[PBEsol ΔSCF on r²SCAN+rVV10 geometries] β-Si3N4(0001) with 6.0 NH2 and 6.0 NH per nm², O atom (in a molecule with no bond to the surface; bonded to H and C; accepting an H bond from N, donating an H bond to N) of intact adsorbed BuOH, coverage 0.67 per nm² (remark: its lab check passed, but had no case like this): O 1s core-level binding energy (CLBE, from the surface's pre-adsorption vacuum level, aligned to one measured peak) = 536.15 eV